We ran DFT-HSE06 on a (10-10) film of YbZnPb (about 8 Å thick, with Li for the outermost Zn) and found that its work function is 3.7 eV.
We ran DFT-PBEsol on the (1 1 0) face of tetragonal Rh8Cu (I4/mmm, no. 139) (22.6 Å thin film) and found that its work function is 5.2 eV.
We ran DFT-r2SCAN on the (1 0 0) face of tetragonal Co3Pt4Ni (I4/mmm, no. 139) (5.7 Å thin film) and found that its work function is 5.1 eV.
We ran DFT-HSE06 on the (10-10) face of hexagonal Ni7Cu2 (P-62m, no. 189) (11.7 Å thin film) (remark: doubtful) and found that its work function is 4.2 eV.